Compound & Space group & Case & Theory & Result & measured \\
\hline
gallium aluminum arsenide Ga$_3$AlAs$_4$ & Cm & Cm configuration, 46% heteroatomic pairs & PET-OMat-S (machine-learned potential) & cell volume per atom 24 Å3/atom & - \\
Sn$_3$SiO$_8$ & Immm & +2.25% biaxial strain parallel to (001) & DFT (PBEsol) & lattice parameter a 6.307 Å; lattice parameter b 6.705 Å; lattice parameter c 6.505 Å; theoretical density 6.184 g cm⁻³; average nearest-neighbor distance 1.919 Å; minimum distance from O to its nearest neighbors 1.849 Å & - \\
Ba-Mn-Sn compound BaMnSn$_2$ & I4/mmm & - & DFT (PBEsol) & electronic density of states near the Fermi level (within about 0.2 eV) 0.828 states/eV per atom; maximum spin magnetic moment on a single atom 3.341 μ_B & - \\
titanium bismuth ruthenium oxide TiBiRu$_2$O$_6$ & R3 & +3% biaxial strain parallel to (11$\bar{2}$0) & DFT (PBEsol) & lattice parameter c 15.60 Å; theoretical density 7.874 g cm⁻³; average nearest-neighbor distance 2.011 Å; minimum distance from Bi to its nearest neighbors 2.194 Å; maximum first-shell Bi–neighbour separation r$_{max}$ 2.291 Å; strain perpendicular to the (11$\bar{2}$0) plane -4.344 % & - \\
InAl3PAs3 & Pm & -2.4% uniaxial strain along [001] & DFT (PBEsol) & direction-averaged hole mass m$_h$ (harmonic mean) 0.255 m_e; strain energy 4.281 meV/atom; applied uniaxial stress (σ > 0 for tension) -2.348 GPa & - \\
LiV$_3$O$_2$F$_6$ & P2$_1$/c & - & PBE+U & E$_{form}$ -3.1 eV atom⁻¹ & - \\
Hf$_2$ZrS$_2$Se$_4$ & - & two-dimensional structure & r2SCAN meta-GGA & lowest q = 0 optical phonon frequency ν$_{opt}$ (minus sign if imaginary) 53.93 cm⁻¹ & - \\
PbSrHfNbO6 & F-43m & - & DFT (PBEsol) & electronic density of states near the Fermi level (within about 0.2 eV) 0.335 states/eV per atom & - \\
CsNbWO6 & Imma & +1.5% biaxial strain in the (100) plane & r2SCAN meta-GGA & direction-averaged hole mass m$_h$ (harmonic mean) 1.646 m_e; strain energy 5.993 meV/atom; ⟨σ$_∥$⟩ (tension positive) 4.042 GPa & - \\
WMo$_3$S$_4$Se$_4$ & Pm & -3% equibiaxial strain in (001), other strain components zero & HSE06@PBE & computed energy gap 1.2 eV & - \\
ruthenium niobium oxide RuNbO$_4$ & Cmmm & +1.6% axial strain in the [100] direction & rSCAN & net magnetic moment μ 0.2 Bohr magnetons per atom & - \\
indium nitride InN & P$\bar{6}$m2 & at 3 gigapascals & DFT (PBE) & theoretical density 8.056 g cm⁻³; average nearest-neighbor distance 2.374 Å; shortest In nearest-neighbor distance 2.374 Å & InN (wurtzite, P63mc) at ambient pressure: density = 6810 kg/m³ (300 K) \\
indium lithium oxide InLiO & P4/mmm & +1.5% biaxial strain parallel to (001) & DFT (PBEsol) & lattice parameter a 3.026 Å; lattice parameter c 4.446 Å; theoretical density 5.620 g cm⁻³; average nearest-neighbor distance 2.167 Å; minimum distance from Li to its nearest neighbors 2.140 Å; maximum first-shell Li–neighbour separation r$_{max}$ 2.140 Å & - \\
Ti2PN & P4/mmm & - & PET-OMat-S (machine-learned potential) & cell volume per atom 13 Å3/atom & - \\
SnPtS2Se2 & P2/m & - & optB88-vdW & computed energy gap 0.5 eV & - \\
W$_2$TeO$_9$ & P4/mmm & +1% biaxial strain parallel to (001) & r2SCAN meta-GGA & strain energy 5.167 meV/atom; ⟨σ$_∥$⟩ (tension positive) 6.365 GPa & - \\